Calculated properties

Formula	Case	Functional	Smallest-magnitude principal value of the ¹⁷O hyperfine tensor [MHz]	Principal component of A(¹⁷O) with the second-largest magnitude [MHz]	¹⁷O A-tensor eigenvalue of largest magnitude [MHz]	Core-polarization contribution to the ¹⁷O isotropic hyperfine coupling constant [MHz]
monoclinic hafnium oxide	Ir$_{\mathrm{Hf}}$ defect, charge 0, spin 1/2, about C1 symmetry, nucleus: O with 3 Hf at 2.08 to 2.13 Å, 2.67 Å from the atom with the most spin	HSE06	-16.0	-16.0	-46.9	8.26